Simulation summary

[DFT (PBEsol)] perovskite cell of 8 BaTiO3 units with co-substitution of 6 Ba by La and 6 Ti by Al, one quasi-random realization, no residual stress (remark: not checked against measurements): energy relative to 0.25 perovskite BaTiO3 + 0.75 perovskite LaAlO3 = 106.6 meV per formula unit